GeSi5 [Cm], neutral O interstitial (O_i), 36-atom cell, Ge-rich | MACE-MPA-0 (machine-learned potential) | defect formation energy: -3.32 eV
GST124 (GeSb2Te4) [R3m], two-dimensional crystal, 2 layers | rev-vdW-DF2 (remark: doubtful) | E_vac − EF: 5.20 eV